Calculations on Hf2Ti2BiSb (I4mm) with r²SCAN yield a heat of formation of -0.39 eV atom⁻¹. Calculations on cubic LaCeMn₂Al₆ intermetallic (Fm-3m) with MACE-MPA-0 (machine-learned potential) yield a polycrystalline longitudinal sound velocity of 6.122 km/s, a shear sound speed (polycrystalline) of 3.615 km/s and a Debye characteristic temperature from elastic data of 445.6 K. Calculations on orthorhombic lead mercury zinc selenide (Pb₂HgZnSe₄) (Pmmm) with r²SCAN yield an atomic volume of 25.6 Å³/atom. With PBEsol, we obtain for monoclinic strontium tin sulfide (Sr₂SnS₃) (C2/m) an atomic volume of 26.0 Å³/atom. With r²SCAN, we obtain for rhombohedral HgGaN₃O₆ (R3) an electron effective mass of 0.50 m_e. Calculations on Ga4BP5 (R3m) (at 9 GPa) with r²SCAN yield a reciprocal of the direction-averaged inverse hole effective mass of 0.246 m_e. With PBEsol, we obtain for tetragonal HfZrTi₂V₂Ru₂ (P-4m2) (remark: not the ground state) a shear sound speed (polycrystalline) of 2.705 km/s and a Debye characteristic temperature from elastic data of 359.0 K. With r²SCAN, we obtain for Pb3Hg3SeTe5 (Cm) (remark: doubtful: it includes the strain energy of another functional's geometry) a heat of formation of -0.27 eV atom⁻¹.